## molybdenum(IV) telluride, isolated sheet, uniaxially strained by +4.8% along a shortest lattice vector
Stillinger-Weber (force field) results
lowest Γ-point phonon frequency excluding acoustic modes (imaginary reported as negative): 116.4 cm-1

## B₂PN, isolated sheet, under an in-plane biaxial strain of -3%
GFN1-xTB (tight binding) results
lowest Γ-point phonon frequency excluding acoustic modes (imaginary reported as negative): -236.8 cm-1

## cubic calcium titanium oxide
PET-OMAD-S (machine-learned potential) results
lowest Γ-point phonon frequency excluding acoustic modes (imaginary reported as negative): -131.0 cm-1

## aluminium nitride [Fm3̄m], under uniaxial strain of +2% in the [111] direction
PBEsol+D3 results
lowest Γ-point phonon frequency excluding acoustic modes (imaginary reported as negative): 464.8 cm-1

## Al₂Rh intermetallic [P4/mmm], +4.5% shear, axes [100] and [001]
PBE results
lowest Γ-point phonon frequency excluding acoustic modes (imaginary reported as negative): 167.9 cm-1

## ordered Mo₀.₅W₀.₅ [Cmmm], fixed TiW cell
PET-MAD-S 1.6 (machine-learned potential) results
lowest Γ-point phonon frequency excluding acoustic modes (imaginary reported as negative): 123.6 cm-1

## yttrium scandium indium nitride YSc₂InN₄ [Pmm2]
PET-OMAD-S (machine-learned potential) results
lowest Γ-point phonon frequency excluding acoustic modes (imaginary reported as negative): 107.2 cm-1

## SiGe₅ [I4̄m2], under 3 GPa
Tersoff (force field) results
lowest Γ-point phonon frequency excluding acoustic modes (imaginary reported as negative): 129.7 cm-1